Simulation summary

r2SCAN predicts that the neutral Fe vacancy (V_Fe) in Fe4Ni5Pt3 (Cmm2) (under iron-rich conditions) has a formation energy of 2.01 eV.

r2SCAN predicts that the Ca3Ir2 (3-1-24) surface (R-3) has an E_surf of 0.79 J/m^2.

HSE06+D3 gives K2SeS4 (P-1) a heat of formation of -0.70 eV per atom.

r²SCAN+U gives Ba3Fe2O8 (C2/m) a total magnetic moment per atom of 0.00 μB per atom.

r²SCAN+rVV10 predicts that Cu2ReCl6 (P321) has a total magnetic moment per atom of 0.00 μB per atom.

r2SCAN gives Ti2In2N (R-3m) a calculated E_g of 0.00 eV.

r²SCAN+rVV10 gives the Be3CrO6 (0 0 1) surface (P-421m) a semilocal IP of 9.33 eV and an electron affinity at the semilocal level of 6.48 eV.

r²SCAN+rVV10 gives TeO2 (P3221) a bulk modulus B of 42 GPa. Measurements on TeO2 (tetragonal, P41212) find a bulk modulus of 44.45 GPa (293 K, isothermal, Hill average from single-crystal constants, ultrasonic pulse).

r2SCAN predicts that TiFeSi2 (Pbam) has a density ρ of 5.19 g cm⁻³, a ΔE vs. competing phases of -16 meV/atom, a cohesive energy of the solid of 5.24 eV per atom and a total DOS at the Fermi energy of 0.47 per eV per atom.

HSE06 gives CaSi2Se5 (Cmce) a calculated smallest direct gap of 2.81 eV.

r²SCAN+rVV10 gives a (01-15) slab of (SF6)(F2) (R-3) (remark: perhaps lowered by a distortion) an E_surf of 0.08 J/m^2.

r2SCAN gives the (01-12) surface of Mo3Te3I (R-3) an E_surf of 0.28 J/m^2.

r2SCAN gives the Ti2FeCo3Si2 (3 2 1) surface (Pn-3m) an E_surf of 2.67 J/m^2.

r²SCAN+rVV10 gives CuAlF6 (P21/c) a density ρ of 4.06 g cm⁻³, a ΔE vs. competing phases of 14 meV/atom and a cohesive energy of the solid of 4.44 eV per atom.

r2SCAN predicts that the (023) surface of HfTa2N4 (Cmcm) has an electron work function of 3.93 eV.

r²SCAN+rVV10 predicts that Mo4SiTe8 (F-43m) has a total magnetic moment per atom of 0.00 μB per atom.

r²SCAN+rVV10 predicts that CsRbNi9In11 (R3m) has a density ρ of 7.24 g cm⁻³, a ΔE vs. competing phases of 15 meV/atom, a cohesive energy of the solid of 3.62 eV per atom and a total DOS at the Fermi energy of 0.46 per eV per atom.

r2SCAN gives ZnIn2SnP4 (I-42m) a density ρ of 4.62 g cm⁻³, a ΔE vs. competing phases of 7 meV/atom and a cohesive energy of the solid of 3.20 eV per atom.

r²SCAN+rVV10 gives Sc3Sb2Se (Immm) a heat of formation of -1.37 eV per atom.

r2SCAN predicts that the Sc2GaSi2 (1 0 0) surface (P4/mbm) has an E_surf of 1.17 J/m^2.

r2SCAN predicts that Hf3OsAu2Al (Cmcm) has a density ρ of 15.04 g cm⁻³, a ΔE vs. competing phases of 203 meV/atom, a cohesive energy of the solid of 5.83 eV per atom and a total DOS at the Fermi energy of 0.78 per eV per atom.

r²SCAN+rVV10 gives the (120) surface of Rh2SnAs (Pmn21) an E_surf of 1.66 J/m^2.

r2SCAN gives BaLaZr2AsO5 (P4/nmm) a total magnetic moment per atom of 0.00 μB per atom.

r²SCAN+rVV10 gives Sr8Pd (Fm-3m) an atomic volume of 50.1 Å^3/atom.